| formula | case | method | remark | result |
|---|---|---|---|---|
| bare TiN(100) surface | reaction ZrCp(NMe2)3 → Zr(C5H5)(NMe2)2* + NMe2* (ZrCp(NMe2)3 = (cyclopentadienyl)tris(dimethylamido)zirconium) at a full inhibitor layer of butanethiol (bound by BuSH → C4H9S* + ½ H2; 5.6 per nm²), 1.78 nm² supercell, gas pressure 10 Pa | transition-state theory on optB88-vdW//r2SCAN+rVV10 | not checked against measurements; a surface atom is drawn up, over an unknown barrier; from a constrained structure, not a true saddle; its electronic state is in doubt; the inhibitors move aside, over an unknown barrier; the reference layer relaxed to a lower form; with estimated vibrations | Arrhenius activation energy of the reaction from the adsorbed state at 250 °C 6.10 eV; log10 of the forward rate constant from the adsorbed state (s⁻¹) at 250 °C -50.8; decadic logarithm of the reaction probability per incident molecule at 250 °C -63.5 |
| a-HfO2 slab with 6.7 surface OH per nm² | reaction Hf(NMe2)4 → HfC8H24N4(H)* (in which the surface's O-H bond parts, with what it took from the surface in brackets; Hf(NMe2)4 = tetrakis(dimethylamido)hafnium) at a full inhibitor layer of 1-octanethiol (bound by OctSH + OH* → C8H17S* + H2O; 4.2 per nm²), 1.19 nm² supercell, gas pressure 10 Pa | transition-state theory on HSE06-D3(BJ)//r2SCAN+rVV10 | not checked against measurements; from a constrained structure, not a true saddle; one patch of a glass that a learned potential made; the final products' energy is unknown; with estimated vibrations | log10 of the site-normalized net reaction rate in s⁻¹ at 150 °C, with competing channels neglected -45.7; log10 of the site-normalized net reaction rate in s⁻¹ at 250 °C, with competing channels neglected -38.0; log10 of the site-normalized net reaction rate in s⁻¹ at 350 °C, with competing channels neglected -32.7 |